| Formula | Space group | Functional | Remark | Mixing enthalpy with respect to P-4m2 MgZnO2 and P-4m2 CdZnO2 [meV per atom] |
|---|---|---|---|---|
| Mg2CdZn3O6 | C2 | HSE06 hybrid DFT | doubtful: it includes the strain energy of another functional's geometry | 2.369 |